compound & space group & theory & electronic DOS in a window of about ±0.4 eV centered on the Fermi energy [states/eV per atom] & ΔE_mix vs. P4/mmm WRhNi₂ and P4/mmm NbRhNi₂ [meV atom⁻¹] \\
\hline
tetragonal NbW₃Rh₄Ni₈ & I4/mmm, no. 139 & r²SCAN & 0.949 & 2.982 \\